Crystal	Symmetry	System	Method	Remark	Result
Be2Pb2P3Sb	C2, no. 5	-	HISS+SOC	doubtful	calculated minimum direct band gap 0.570 eV
Ga3Al2N2Sb3	I-4m2	-	r2SCAN meta-GGA	-	electronic density of states near the Fermi level (within about 0.2 eV) 0.280 states/eV per atom
Y2PdAg	P4/mmm, no. 123	-2% biaxial strain in the (110) plane	DFT-LDA	-	volume per atom 20.7 Å³ per atom
Ta3VNb2Ru2	Fmmm, no. 69	-	PET-OMAD-S (machine-learned potential)	-	E_f -0.21 eV/atom
MgHgZn2S4	P-4m2, no. 115	-	DFT (PBEsol)	-	electron effective mass 0.16 m_0
Li5Ni	P-62m	-	DFT-LDA	-	electronic density of states near the Fermi level (within about 0.2 eV) 0.380 states/eV per atom
InPd	P63/mmc, no. 194	on the lattice of InCu	rev-vdW-DF2	-	lowest optical phonon frequency at Γ (imaginary shown as negative) 102.6 1/cm
TaNb5N6	P-62m, no. 189	-	r2SCAN meta-GGA	-	volume per atom 10.6 Å³ per atom
Sr3TiAl2O9	P-3m1, no. 164	-0.5% biaxial strain in the (0001) plane	r2SCAN meta-GGA	-	unit-cell parameter a 5.392 Å; cell length c 6.668 Å; density 5.031 g/cm³; average distance from each atom to its closest neighbor 2.060 Å; shortest Al nearest-neighbour distance 1.894 Å; longest Al bond length in the first coordination shell 1.899 Å
Cu3AsTe2Se2	C2, no. 5	+2% uniaxial strain along [001]	r2SCAN meta-GGA	without LO-TO splitting	ω_max(Γ) 206 1/cm
CuGa3As2Te2	P-4m2, no. 115	+0.5% biaxial strain in the (110) plane	DFT (PBEsol)	-	E_strain 0.305 meV/atom; avg. in-plane stress (+ = tension) 0.415 GPa
PBiO5	C2/c	-	HSE06 hybrid DFT	-	calculated bandgap energy 2.50 eV
ScMoSnN	P63mc	-	MACE-MPA-0 (machine-learned potential)	-	Voigt–Reuss–Hill shear modulus 57.62 GPa; polycrystalline Young's modulus (Hill) 149.2 GPa; elastic stiffness c11 182.7 GPa; elastic stiffness c12 81.54 GPa; elastic stiffness c13 85.88 GPa; elastic stiffness c33 228.2 GPa
SrLaAgAl	F-43m	on the lattice of SrLaAgSn	r2SCAN meta-GGA	-	calculated bandgap energy 0.00 eV
MgCd3Te4	Pmm2, no. 25	+1.2% shear strain between [001] and [010]	HSE06 hybrid DFT	-	calculated bandgap energy 1.89 eV
CsLiHgTe2	Cmme, no. 67	-	DFT (PBEsol)	doubtful	electron effective mass 0.46 m_0